DFT results

Compound & Space group & Case & Functional & Remark & max. atomic spin moment ms [μB] \\
\hline
fergusonite YNbO4 & C2/c & Re substituting for Y, 1 in 8 & HSE06 & doubtful: two programs disagree under PBEsol & 1.248 \\